DFT results

| formula | symmetry | theory | effective mass of electrons [m0] | measured |
|---|---|---|---|---|
| KSm(SO₄)₂ | P1̄, no. 2 | DFT (r2SCAN) | 6.40 | - |
| NpZrS₄ | C2/m, no. 12 | r2SCAN+rVV10 | 2.50 | - |
| CoScCl₆ | C2, no. 5 | r2SCAN+U+rVV10 | 5.30 | - |
| SnS | P3m1 | r2SCAN+rVV10 | 0.39 | SnS (orthorhombic, Pnma): electron mass 0.45 m_e (density-of-states) |
| Sm₃NS₃ | Pnma, no. 62 | DFT (r2SCAN) | 0.55 | - |
| SrThNb2O8 | I-4 | DFT (r2SCAN) | 4.30 | - |
| Rb₄Ce₃SmS₈ | R3̄m, no. 166 | r2SCAN+rVV10 | 1.10 | - |
| C₂H₂Cs₂N₁₀ | P2₁2₁2₁, no. 19 | r2SCAN+rVV10 | 6.50 | - |
| FrSmZnSe₃ | Cmcm, no. 63 | r2SCAN+rVV10 | 0.48 | - |
| HgZn₂PuO₆ | P1, no. 1 | DFT (r2SCAN) | 7.40 | - |
| BaNiF6 | R-3m | r2SCAN+U | 3.70 | - |
| Bi3TaO7 | P-1 | DFT (r2SCAN) | 1.50 | - |
| VN₃S₂Cl₂ | P1̄, no. 2 | r2SCAN+rVV10 | 9.20 | - |
| HfSnBr6 | P-31c | r2SCAN+rVV10 | 8.80 | - |
| C₇H₄AgNO₅ | P2₁/c, no. 14 | r2SCAN+rVV10 | 2.20 | - |
| Sr6V9O2S22 | P-1 | DFT (r2SCAN) | 32.00 | - |
| Cd₄TeSeS₂ | I4̄2m, no. 121 | r2SCAN+rVV10 | 0.13 | - |
| RbCdP | P6₃/mmc, no. 194 | r2SCAN+rVV10 | 0.09 | - |
| BaHgGeS4 | Ama2 | r2SCAN+rVV10 | 0.58 | - |
| C₁₈H₂₂Cl₄N₆O₄Pt | P1̄, no. 2 | r2SCAN+rVV10 | 18.00 | - |
| K3CoRh2Se6 | C2/m | DFT (r2SCAN) | 0.43 | - |
| Rb₂K₃NaBr₆ | C2/m, no. 12 | r2SCAN+rVV10 | 0.38 | - |
| ordered Zr₀.₅Ti₀.₅O₂ | I4₁md, no. 109 | DFT (r2SCAN) | 2.20 | - |
| CsReH₂Cl₈ | P1̄, no. 2 | r2SCAN+rVV10 | 8.60 | - |